Calculated properties

Within PET-OMat-S (machine-learned potential), a neutral Ge-on-Mn antisite (site 3 of 3) in La2CuMn3Ge4 [P-4m2] (30-atom cell, from the pure elements) is found to have a formation energy E_f of 0.51 eV.
Within PET-MAD-S 1.6 (machine-learned potential), a neutral Sn-on-Pt antisite in SnPtS4 [P3m1] (24-atom cell, from the pure elements) (remark: doubtful: it includes the strain energy of another functional's geometry) is found to have a formation energy E_f of -0.06 eV.